First-principles data

Crystal, Symmetry, System, Method, Remark, Density of states within about 0.2 eV of the Fermi energy [states/eV per atom]
NiGe, "P2_13, #198", +1% strain applied along the [111] axis, r²SCAN, "doubtful: the average over energy may be far from the value at the Fermi level itself, and can even change the other way", 0.384